First-principles data

an O atom taking the place of an N dangling-bond atom backed by two Ga and one Al, near the interface of Si3N4 deposited on polar-face Al0.25Ga0.75N (depth 1.1 Å in the Al0.25Ga0.75N, N-polar (000-1) face against Si3N4, interface 2) was studied in HISS (remark: one site in one model; shallow levels aren't counted), where its stable charge state for E_F from E_V to E_C in Al0.25Ga0.75N equals 0.00 e.